compound  space group  method  theoretical direct band gap [eV]
NaLi2AsO4  Pmn21  HSE  6.29